* adsorbate-free Cu (111) facet, surface Cu atom (bonded to 9 Cu, and to La of the adsorbate; level with the adsorbate-free surface's top heavy atom; one of 4 alike) beside reacted LaCp3 (split into C10H10La (on Cu) and C5H5 (on Cu)), at a coverage of 1.14/nm²: r2SCAN ΔSCF on r2SCAN+rVV10 geometries (remark: its lab check passed, but had no case like this; other products may be lower) Cu 2p3/2 core-level binding energy relative to E$_{F}$ (calibrated against one experimental peak) 932.64 eV, Cu 2p3/2 CLS relative to the substrate component -0.17 eV, initial-state Cu 2p3/2 chemical shift referenced to the substrate signal -0.22 eV, final-state term of ΔE$_{B}$(Cu 2p3/2) relative to the substrate peak 0.05 eV